DFT results

Task: estimate the r2SCAN result for RaMgSi (#129).
Answer: Si 3p orbital occupancy per atom 4.4 and occupied Si 3p band centre relative to EF -1.67 eV

Task: estimate the r2SCAN+rVV10 result for In₂NpBr₄F₂ (#12).
Answer: Np 5f orbital occupancy per atom 3.8, band center ε_5f − E_VBM of occupied Np states -0.99 eV, Br 4p orbital occupancy per atom 5.3, band center ε_4p − E_VBM of occupied Br states -2.24 eV, F 2p orbital occupancy per atom 5.4 and band center ε_2p − E_VBM of occupied F states -4.79 eV

Q: What does r2SCAN give for CsPdRu₂O₈ (#12)?
A: The O 2p orbital occupancy per atom is 4.7 and the band center ε_2p − E_VBM of occupied O states is -4.52 eV.

Task: estimate the r2SCAN result for MgNi2Ga2 (P4/mbm).
Answer: Ni 3d orbital occupancy per atom 9.0, occupied Ni 3d band centre relative to EF -2.14 eV, Ga 4s orbital occupancy per atom 1.2, occupied Ga 4s band centre relative to EF -7.57 eV, Ga 4p orbital occupancy per atom 2.7 and occupied Ga 4p band centre relative to EF -4.19 eV

Task: estimate the r2SCAN result for Ag₂AlF₅ (#63).
Answer: Ag 4d orbital occupancy per atom 9.9, band center ε_4d − E_VBM of occupied Ag states -1.04 eV, Al 3p orbital occupancy per atom 0.5, band center ε_3p − E_VBM of occupied Al states -5.40 eV, F 2p orbital occupancy per atom 5.7 and band center ε_2p − E_VBM of occupied F states -4.14 eV

Task: estimate the r2SCAN result for Zr8Co2Pd (C2/m).
Answer: Zr 4d orbital occupancy per atom 3.1, occupied Zr 4d band centre relative to EF -1.85 eV, Co 3d orbital occupancy per atom 7.9, occupied Co 3d band centre relative to EF -2.13 eV, Pd 4d orbital occupancy per atom 9.2 and occupied Pd 4d band centre relative to EF -4.02 eV

Task: estimate the r2SCAN+rVV10 result for C₆H₅O₇PSSn₂ (#2).
Answer: Sn 5s orbital occupancy per atom 1.7, band center ε_5s − E_VBM of occupied Sn states -3.32 eV, Sn 5p orbital occupancy per atom 1.1, band center ε_5p − E_VBM of occupied Sn states -3.21 eV, H 1s orbital occupancy per atom 0.6 and band center ε_1s − E_VBM of occupied H states -5.80 eV

Task: estimate the r2SCAN+rVV10 result for K₂TlSnCl₅ (#36).
Answer: K 3p orbital occupancy per atom 6.0, band center ε_3p − E_VBM of occupied K states -13.02 eV, Tl 6s orbital occupancy per atom 1.9, band center ε_6s − E_VBM of occupied Tl states -4.03 eV, Tl 6p orbital occupancy per atom 0.8 and Sn 5s orbital occupancy per atom 1.9

Task: estimate the r2SCAN result for LaNi₄Sn (#65).
Answer: La 5d orbital occupancy per atom 2.5, occupied La 5d band centre relative to EF -2.76 eV, La 4f orbital occupancy per atom 0.2, occupied La 4f band centre relative to EF -1.82 eV, Ni 3d orbital occupancy per atom 8.9 and occupied Ni 3d band centre relative to EF -1.81 eV

Task: estimate the r2SCAN+rVV10 result for Ca₃Pa₂MgAs₆ (#12).
Answer: Pa 6d orbital occupancy per atom 3.0, Pa 5f orbital occupancy per atom 1.6, band center ε_5f − E_VBM of occupied Pa states -0.63 eV, As 4s orbital occupancy per atom 1.6, band center ε_4s − E_VBM of occupied As states -9.39 eV and As 4p orbital occupancy per atom 4.1

Q: What does r2SCAN+rVV10 give for C₁₆H₂₂N₄NiO₁₀S₂ (#2)?
A: The C 2p orbital occupancy per atom is 2.8, the band center ε_2p − E_VBM of occupied C states is -5.15 eV, the O 2p orbital occupancy per atom is 4.9, the band center ε_2p − E_VBM of occupied O states is -4.43 eV, the S 3p orbital occupancy per atom is 1.4 and the band center ε_3p − E_VBM of occupied S states is -7.49 eV.

Q: What does r2SCAN+U give for orthorhombic FeGaO3 (Pna21)?
A: The Fe 3d orbital occupancy per atom is 5.6, the band center ε_3d − E_VBM of occupied Fe states is -5.50 eV, the Ga 4s orbital occupancy per atom is 0.5, the band center ε_4s − E_VBM of occupied Ga states is -6.15 eV, the Ga 4p orbital occupancy per atom is 0.7 and the band center ε_4p − E_VBM of occupied Ga states is -4.09 eV.

Q: What does r2SCAN give for Sc₂PdGe (#225)?
A: The Sc 3d orbital occupancy per atom is 1.8, the occupied Sc 3d band centre relative to EF is -2.51 eV, the Pd 4d orbital occupancy per atom is 9.3, the occupied Pd 4d band centre relative to EF is -3.64 eV, the Ge 4s orbital occupancy per atom is 1.5 and the occupied Ge 4s band centre relative to EF is -9.15 eV.

Task: estimate the r2SCAN+rVV10 result for Rb₄YAc₃S₈ (#166).
Answer: S 3p orbital occupancy per atom 4.9 and band center ε_3p − E_VBM of occupied S states -0.93 eV

Task: estimate the r2SCAN result for ZrPdCuZn (F-43m).
Answer: Zn 3d orbital occupancy per atom 10 and occupied Zn 3d band centre relative to EF -7.16 eV

Task: estimate the r2SCAN result for CmSi₃N₅ (#19).
Answer: N 2p orbital occupancy per atom 4.5 and band center ε_2p − E_VBM of occupied N states -3.23 eV

Task: estimate the r2SCAN+U result for SrBiPuO6 (P-31c).
Answer: Bi 6s orbital occupancy per atom 1.8, band center ε_6s − E_VBM of occupied Bi states -7.14 eV, Bi 6p orbital occupancy per atom 1.2, band center ε_6p − E_VBM of occupied Bi states -3.38 eV, Pu 6d orbital occupancy per atom 1.6 and band center ε_6d − E_VBM of occupied Pu states -3.26 eV

Task: estimate the r2SCAN result for SrFeGe₂ (#11).
Answer: Fe 3d orbital occupancy per atom 6.7, occupied Fe 3d band centre relative to EF -2.73 eV, Ge 4s orbital occupancy per atom 1.6, occupied Ge 4s band centre relative to EF -8.64 eV, Ge 4p orbital occupancy per atom 3.3 and occupied Ge 4p band centre relative to EF -2.70 eV

Q: What does r2SCAN give for Zr₂TcIr (#225)?
A: The Zr 4d orbital occupancy per atom is 3.0, the occupied Zr 4d band centre relative to EF is -3.07 eV, the Tc 4d orbital occupancy per atom is 6.3, the occupied Tc 4d band centre relative to EF is -2.28 eV, the Ir 5d orbital occupancy per atom is 7.9 and the occupied Ir 5d band centre relative to EF is -3.75 eV.

Task: estimate the r2SCAN result for Pd8GaSb2 (Immm).
Answer: Pd 4d orbital occupancy per atom 9.4, occupied Pd 4d band centre relative to EF -3.10 eV, Ga 4s orbital occupancy per atom 1.2, occupied Ga 4s band centre relative to EF -7.02 eV, Ga 4p orbital occupancy per atom 2.1 and occupied Ga 4p band centre relative to EF -3.86 eV

Q: What does r2SCAN+U give for CuZnF₄ (#65)?
A: The Cu 3d orbital occupancy per atom is 9.1, the band center ε_3d − E_VBM of occupied Cu states is -3.14 eV, the Zn 3d orbital occupancy per atom is 10, the band center ε_3d − E_VBM of occupied Zn states is -3.66 eV, the F 2p orbital occupancy per atom is 5.8 and the band center ε_2p − E_VBM of occupied F states is -3.49 eV.

Task: estimate the r2SCAN result for Ru₃CuGa₄ (#47).
Answer: Ga 4p orbital occupancy per atom 2.1 and occupied Ga 4p band centre relative to EF -4.42 eV

Task: estimate the r2SCAN result for FeNp₂N₃ (#71).
Answer: N 2p orbital occupancy per atom 3.9 and occupied N 2p band centre relative to EF -4.10 eV

Task: estimate the r2SCAN+rVV10 result for MnSn₂Se₃ (#62).
Answer: Mn 3d orbital occupancy per atom 5.3, band center ε_3d − E_VBM of occupied Mn states -3.28 eV, Sn 5s orbital occupancy per atom 1.9, band center ε_5s − E_VBM of occupied Sn states -6.17 eV, Sn 5p orbital occupancy per atom 1.7 and Se 4p orbital occupancy per atom 4.7